Simulation summary

Crystal, Symmetry, System, Theory, Result
Lu2CCl2, R-3m, -, TM, effective mass of electrons 0.46 m₀
trigonal Zr₃W₃Al₂C₄, P-3m1, "substitutional Hf impurity at the W site (Hf_W) (6-fold site), site fraction 1/12", PET-OMat-S (machine-learned potential), substitutional energy -1.9 eV